compound, space group, case, theory, remark, result
AlIn₃Y₁₂, "P4/mmm, No. 123", "Tl_In center (site 2 of 2), 1 in 6", r²SCAN+rVV10, -, electronic density of states near the Fermi level (within about 0.4 eV) 1.163 states/eV per atom
LiAlSi, F-43m, "Sb substituting for Si, 1 in 16", HSE06, doubtful: it includes the strain energy of another functional's geometry, substitution energy E_sub 0.3 eV